Simulation summary

Ni3Si [Pm-3m], interstitial Cl, most stable site, Cl taken from HCl with release of H2 | RPBE on rescaled r2SCAN geometries (remark: not checked against measurements; the small cell strains the interstitial, raising its energy) | solution energy E_sol excluding zero-point energy 7.06 eV | solution energy including r2SCAN zero-point energy 7.07 eV
amorphous indium gallium oxide with an atomic In:Ga ratio of 2:1, O atom (bonded to 3 In and 1 Ga; 3.12 Å from the defect) at an O vacancy holding one H (charge -1; as H on metal; the missing O was bonded to 2 In and 1 Ga; nearest metals Ga at 1.9 Å, In at 2.1 Å, In at 2.3 Å, In at 3.2 Å and Ga at 3.3 Å) | r2SCAN (remark: not checked against measurements; a learned potential made the glass; metals trap two of the electrons, and in HSE06 such forms are almost never as stable as charge +1; without the cell's charged background, about 0.2 eV higher per unit of positive charge; with the core hole its sign may differ) | initial-state O 1s core-level binding energy shift relative to the O average in the defect-free film 0.17 eV | defect-induced initial-state shift in the O 1s binding energy of the same atom 0.11 eV
dangling bond on a silicon atom with two Si and one O nearest neighbors, in the vicinity of the HfSiO4/Si(001) interface, 0.6 Å into the Si from interface 2, the lower (001) face of Si against HfSiO4, total charge 0, reaction: Si-H + H′2 → Si-H′ + HH′ | r2SCAN (remark: one path at one site in one model; the same calculation in HSE06 missed its lab check) | E_a (forward) 2.04 eV | reverse barrier 2.04 eV | energy of the final state relative to the initial state -0.01 eV
zinc blende ZnS [F-43m], interstitial Pd | DD-RSH-CAM (remark: a lower state may be missing; less sure for a partly filled d or f shell; this method missed its lab check) | (+1/+2) CTL above the VBM 0.32 eV | (+1/+2) CTL below the CBM 3.77 eV | (0/+1) CTL above the VBM 1.51 eV | (0/+1) CTL below the CBM 2.59 eV
reaction Ir(CH2CHCHCH2)(Cp)* → Ir(CH2CHCHCH2)* + (Cp)* on Ir(111) precovered with 7.4 O per nm², supercell area of 1.61 nm² | RPBE//rev-vdW-DF2 (remark: DFT didn't follow the whole path; the clean surface's value is doubtful; it binds differently on the clean surface) | ΔΔE_TS (covered − clean, each vs. gas phase) 0.40 eV
baddeleyite (ZrO2), Mg substitutional on Zr next to a C substitutional on O, charge +1, spin 1/2, on the O site with 3 Zr at a mean 2.09 Å, about C1 symmetry, nucleus: O with 1 C at 1.40 Å and 2 Zr at 2.12 to 2.17 Å, 1.4 Å from the atom with the most spin | DD-PBE0 on HSE06 geometries (remark: this charge is never the stable one) | ¹⁷O isotropic hyperfine coupling constant -6.63 MHz | anisotropic ¹⁷O hyperfine coupling constant b (A∥ = a + 2b) -14.5 MHz | C_Q(¹⁷O) -6.22 MHz | Voronoi spin population of the atom 0.089 electrons
diamond-cubic Ge [Fd-3m], Pt on Ge's site, at the measured lattice, charge +1, spin 1/2, about C3v symmetry, nucleus: Ge with 4 Ge at 2.45 to 2.46 Å, 6.21 Å from the atom with the most spin, mean of 3 alike | HSE06 (remark: sensitive to the k-mesh; the isotropic part lacks core polarization) | ⁷³Ge A-tensor principal component with the smallest absolute value -8.78 MHz | ⁷³Ge principal hyperfine coupling constant of intermediate magnitude -8.98 MHz | ⁷³Ge A-tensor eigenvalue of largest magnitude -11.6 MHz
AlN, Zr substitutional on Al next to an Y substitutional on Al, charge 0, spin 1/2, about Cs symmetry, nucleus: Y with 5 N at 2.16 to 2.93 Å, part of the defect, 3.15 Å from the atom with the most spin | r2SCAN on HSE06 geometries | Voronoi spin population of the atom 0.101 electrons